Sc4In (I4/mmm, No. 139)
functional: r2SCAN
reflectance at 450 nm: 49 %
reflectance at 550 nm: 47 %
reflectance at 633 nm: 45 %
reflectance at 650 nm: 45 %

Zr4CrZn3 (P4/mmm, No. 123)
functional: r2SCAN
reflectance at 450 nm: 52 %
reflectance at 550 nm: 52 %
reflectance at 633 nm: 53 %
reflectance at 650 nm: 53 %

La3Rh2Si3 (Cmcm, No. 63)
functional: r2SCAN
reflectance at 450 nm: 43 %
reflectance at 550 nm: 47 %
reflectance at 633 nm: 48 %
reflectance at 650 nm: 49 %

Cs3Ag2HgCl9 (P-3m1)
functional: r²SCAN+rVV10
reflectance at 450 nm: 5 %
reflectance at 550 nm: 3 %
reflectance at 633 nm: 3 %
reflectance at 650 nm: 3 %

Ta2NbW3Mo6 (Immm)
functional: r2SCAN
reflectance at 450 nm: 55 %
reflectance at 550 nm: 52 %
reflectance at 633 nm: 57 %
reflectance at 650 nm: 59 %

Pd5Te (C2/m, No. 12)
functional: r2SCAN
reflectance at 450 nm: 51 %
reflectance at 550 nm: 56 %
reflectance at 633 nm: 61 %
reflectance at 650 nm: 61 %

Pd4Cu3Au2 (C2/m, No. 12)
functional: r2SCAN
reflectance at 450 nm: 53 %
reflectance at 550 nm: 59 %
reflectance at 633 nm: 63 %
reflectance at 650 nm: 64 %

NpFe2Si2 (I4/mmm, No. 139)
functional: r2SCAN
reflectance at 450 nm: 45 %
reflectance at 550 nm: 46 %
reflectance at 633 nm: 51 %
reflectance at 650 nm: 52 %

La10Sn3P3 (P-62m, No. 189)
functional: r2SCAN
reflectance at 450 nm: 43 %
reflectance at 550 nm: 43 %
reflectance at 633 nm: 46 %
reflectance at 650 nm: 47 %

ScTiIrZn (F-43m, No. 216)
functional: r2SCAN
reflectance at 450 nm: 33 %
reflectance at 550 nm: 47 %
reflectance at 633 nm: 49 %
reflectance at 650 nm: 50 %

Pt4Cu3Sb (I4/mmm, No. 139)
functional: r2SCAN
reflectance at 450 nm: 55 %
reflectance at 550 nm: 54 %
reflectance at 633 nm: 58 %
reflectance at 650 nm: 58 %

Pd6AuIn (C2/m, No. 12)
functional: r2SCAN
reflectance at 450 nm: 56 %
reflectance at 550 nm: 60 %
reflectance at 633 nm: 65 %
reflectance at 650 nm: 65 %

Ca2Ni2Rh3B4 (Fmmm, No. 69)
functional: r2SCAN
reflectance at 450 nm: 42 %
reflectance at 550 nm: 50 %
reflectance at 633 nm: 53 %
reflectance at 650 nm: 54 %

KFeTc2O8 (C2/m)
functional: r²SCAN+U
reflectance at 450 nm: 13 %
reflectance at 550 nm: 11 %
reflectance at 633 nm: 9 %
reflectance at 650 nm: 9 %

VMnGa2 (P4/mmm, No. 123)
functional: r2SCAN
reflectance at 450 nm: 47 %
reflectance at 550 nm: 52 %
reflectance at 633 nm: 53 %
reflectance at 650 nm: 54 %

ScFe2Al4 (I4/mmm)
functional: r2SCAN
reflectance at 450 nm: 46 %
reflectance at 550 nm: 48 %
reflectance at 633 nm: 48 %
reflectance at 650 nm: 49 %

Ta3Fe2 (P4/mmm)
functional: r2SCAN
reflectance at 450 nm: 54 %
reflectance at 550 nm: 54 %
reflectance at 633 nm: 54 %
reflectance at 650 nm: 55 %

Ba2PdZn2 (C2/m, No. 12)
functional: r2SCAN
reflectance at 450 nm: 46 %
reflectance at 550 nm: 58 %
reflectance at 633 nm: 64 %
reflectance at 650 nm: 64 %

CuAuGa2 (Imm2)
functional: r2SCAN
reflectance at 450 nm: 70 %
reflectance at 550 nm: 67 %
reflectance at 633 nm: 65 %
reflectance at 650 nm: 65 %

Sc3As2Se (Immm, No. 71)
functional: r2SCAN
reflectance at 450 nm: 36 %
reflectance at 550 nm: 33 %
reflectance at 633 nm: 32 %
reflectance at 650 nm: 32 %

YMgRhIn3 (Pmma)
functional: r2SCAN
reflectance at 450 nm: 56 %
reflectance at 550 nm: 62 %
reflectance at 633 nm: 60 %
reflectance at 650 nm: 59 %

Zr4PSe5 (C2/m)
functional: r2SCAN
reflectance at 450 nm: 33 %
reflectance at 550 nm: 40 %
reflectance at 633 nm: 48 %
reflectance at 650 nm: 49 %

NbTe3 (P2_1/m, No. 11)
functional: r²SCAN+rVV10
reflectance at 450 nm: 47 %
reflectance at 550 nm: 41 %
reflectance at 633 nm: 41 %
reflectance at 650 nm: 41 %

BaMg11Zn (C2/m, No. 12)
functional: r2SCAN
reflectance at 450 nm: 82 %
reflectance at 550 nm: 81 %
reflectance at 633 nm: 81 %
reflectance at 650 nm: 81 %